Computed values

When rutile GeO2 (P42/mnm) with a 2.08% W fraction on the Ge sublattice (7.5×10²⁰ cm⁻³) (neutral dopants repeated periodically, r2SCAN lattice constants of the undoped host, site symmetry mmm (D2h), SOC neglected) is calculated with DFT-r2SCAN (remark: not checked against measurements; another form is close in energy, and other methods may prefer it; one dopant per cell can't show mixed charge states; dopant states pin the Fermi level, so the carrier count is an estimate), the number of conduction electrons per impurity atom is 0.11. We ran binary-encounter-Bethe (BEB) theory on Hartree-Fock orbitals with an ωB97M-V threshold on gaseous AlMe2(SiCl3) (name: dimethyl(trichlorosilyl)aluminium) (remark: this method missed its lab check) and found that its maximum total EI cross section is 20.6 Å². We ran r2SCAN molecular dynamics on the recoil ejection of HfCl2 from the surface of m-HfO2(-111) bearing 2.3 nm⁻² terminal and 2.3 nm⁻² bridging OH, then with Cl substituted for OH at 3.1 nm⁻² (18.42 eV outward normal kick, whole HfCl2 moiety with shared ligands, anchored by 5 Hf-O and 3 Cl-Hf bonds, Hf 1.83 Å below the highest atom, 1.31 nm² cell, 0 K, 1 trajectory) and found that its potential energy gain after 14.8 fs is 2.12 eV, its potential energy gain after 29.8 fs is 4.76 eV, its potential energy gain after 46.3 fs is 6.56 eV, its potential energy gain after 65.8 fs is 7.72 eV, its potential energy gain after 88.3 fs is 9.70 eV and its potential energy gain after 116.8 fs is 11.52 eV. We ran DFT-r2SCAN on an In atom (with a share of the trapped electrons; neighbours O at 2.07, 2.12 and 2.21 Å; nearest metal Ga at 2.58 Å; 1.93 Å from the defect) at an O vacancy holding one H (charge -1; as H on metal; the missing O was bonded to 2 In and 2 Ga; nearest metals In at 1.9 Å, Ga at 1.9 Å, Ga at 2.1 Å, In at 2.6 Å and Ga at 3.5 Å) in amorphous oxide of In and Ga in the atomic ratio 2:1 (remark: such values missed their lab check, which had only other elements; a learned potential made the glass; metals trap two of the electrons, and in HSE06 such forms are almost never as stable as charge +1) and found that its QCC C_Q for In-115 is -426 MHz and its quadrupolar asymmetry is 0.32. We ran DFT-r2SCAN on Cu at the Σ5 (210)[001] symmetric tilt grain boundary in bcc W (substituting on the most compressed W site, one solute atom per 0.90 nm²) (remark: this method missed its lab check) and found that its E_seg relative to a substitutional site in bulk W (negative if bound) is -0.91 eV. We ran DFT-PBEsol on perovskite-type SrTiO3 in which neodymium replaces 2 of the strontium atoms and aluminum replaces 2 of the titanium atoms in 8 formula units (single SQS, zero stress, space group Cm, pseudocubic a ≤ b ≤ c) (remark: not checked against measurements; functionals disagree on whether it's polar; the cell is polar, so this may be a frozen ferroelectric's response; omits the quantum motion that keeps real SrTiO3 non-polar; includes local shifts around the defects) and found that its ionic contribution to the polarization based on formal charges is 4.2 μC/cm2. We ran DFT-r2SCAN on Ta substituting for Ni at the Σ3 (111)[1-10] symmetric tilt grain boundary in CsCl-type NiAl (7.04 solute atoms per nm²) (remark: the solute changed the boundary's structure) and found that its minimum Ta–Ni separation is 2.60 angstrom, its minimum Ta–Al separation is 2.74 angstrom, its Bader-analysis charge state of the tantalum solute (negative = electrons gained) is 0.60 e and its grain boundary expansion relative to the clean boundary, measured along the boundary normal is 0.46 angstrom. We ran rev-vdW-DF2//r2SCAN+rVV10 on a neutral N atom on As's site in clean GaAs(111)B-2×2 (1.66 nm² cell) (remark: r2SCAN+rVV10 missed its lab check) and found that its segregation energy E(adatom) − E(L5) is 0.72 eV, its ΔE(5 → 1, adatom-bearing site) for segregation between atomic layers (negative if favourable) is 0.06 eV, its E_seg from atomic layer 5 to a 3-fold surface-layer site (negative if favourable) is -0.12 eV and its total-energy difference E3 − E5 for segregation from the fifth to the third atomic layer is -0.42 eV. When gaseous Mg(NEtMe)2 (name: bis(ethylmethylamido)magnesium) is calculated with ωB97M-V without VV10//ωB97X-D3(BJ) (remark: not checked against measurements), the average static electronic dipole polarizability is 17.9 Å^3. We ran optB88-vdW//rev-vdW-DF2 on AlCl3 on the Al/Rh-terminated (110) surface of RhAl at an initial Cl coverage of 5.9 atoms nm⁻² (lateral cell area: 1.01 nm²) (remark: the same calculation in rev-vdW-DF2 missed its lab check on clean surfaces; an adsorbed state may be short-lived; it may split as it lands) and found that its adsorption energy penalty vs. the clean surface (positive = weaker binding) is 0.82 eV. When a missing Si atom close to the Si4O5N2/Si(001) heterointerface (3.4 Å from interface 1 into the Si, bonded to 4 Si atoms) is calculated with HISS (remark: one site in one model; a nearby site is lower; a lower state of another sort isn't counted; a broken-symmetry spin state; the same calculation in HSE06 missed its lab check), the U_eff = E(q+1) + E(q−1) − 2E(q) at q = +1 is 0.25 eV and the U_eff = E(q+1) + E(q−1) − 2E(q) at q = 0 is 0.88 eV. When the aqueous cleavage of the Ge-Ge bond of GeH2(GeH3)-GeH3 (a cluster model of germanium) by water (1 further explicit water, in pure water, direct path with no adduct) is calculated with ωB97M-V/SMD//B3LYP-D4 (remark: this method missed its lab check; a lower path may exist; ωB97M-V's barriers for Ge and SiGe are far above those from measured etch rates), the gas-phase electronic energy term in the Gibbs free energy barrier ΔG‡ at 25 °C is 175.4 kJ mol⁻¹, the continuum solvation term of the activation Gibbs energy ΔG‡ at 25 °C is -19.4 kJ mol⁻¹, the contribution of the zero-point energy change to the free energy of activation at 25 °C is 1.2 kJ mol⁻¹, the thermal enthalpy contribution to ΔG‡ at 25 °C is -0.2 kJ mol⁻¹ and the entropic contribution (−TΔS‡) to the Gibbs free energy of activation at 25 °C is 34.4 kJ mol⁻¹. When a w-Al0.67Sc0.33N(0001) capacitor (Mo(110) electrodes, shorted, V = 0) (8 cation planes thick, ordered alloy with zigzag chains of the rarer cation, bcc Mo strained to fit the film, abrupt single-domain model, with 1/3 N added for each outermost cation at its top interface, polarized away from the top interface) is calculated with r2SCAN+rVV10 (remark: not checked against measurements; an electrode reconstructed; includes any change in the interface's reconstruction), the uncorrected E_form relative to the stoichiometric interface, with the nitrogen chemical potential set by N2 at 0 K is -0.96 eV per N added. When an O atom (bonded to 1 Ga and 2 Zn; 2.94 Å from the defect) at an O vacancy holding two H (charge +2; as one H on metal and a hydroxyl; the missing O was bonded to 1 Ga and 3 Zn; nearest metals Ga at 1.7 Å, Zn at 2.3 Å, Zn at 2.8 Å, Zn at 3.0 Å and Zn at 3.4 Å) in amorphous oxide of Ga and Zn in the atomic ratio 1:2 is calculated with DFT-r2SCAN (remark: not checked against measurements; a learned potential made the glass; without the cell's charged background, about 0.2 eV higher per unit of positive charge; with the core hole its sign may differ), the O 1s binding energy shift in the initial-state approximation, relative to the O mean in the pristine film is 0.21 eV and the initial-state O 1s core-level binding energy shift relative to the same atom in the defect-free structure is -0.08 eV. We ran r2SCAN+rVV10 on rev-vdW-DF2 geometries on an ordered monolayer of the alkyne C10H18 (Ge-H* + R-C≡CH → Ge-CH=CHR*, R = octyl) on H/Ge(111) (1 ML, on-top sites) (coverage 3.61 molecules nm⁻², 1 per surface cell) (remark: not checked against measurements) and found that its SAM formation energy per molecule vs the unfunctionalized surface and gas-phase precursor (negative if exothermic) is -2.60 eV. We ran DFT-r2SCAN on O interstitial near the amorphous HfO2/amorphous SiO2 interface (1.3 Å deep in a-HfO2 from interface 1, 3 Hf bonded in charge state +1, 1 Hf + 1 Si bonded in charge state -2) (remark: one site in one model; a metastable level in HSE06; includes a wider rearrangement of the stack; the defect moves or rebonds away from this site; not converged with the cell's size; its depth differs with its charge; the same calculation in HSE06 missed its lab check) and found that its ε(0/-1) − E_VBM, a-HfO2 is 1.17 eV.